Simulation summary

BiNOF6 [P-1, #2]; r2SCAN+rVV10; shear modulus: 11 GPa; Young's modulus: 28 GPa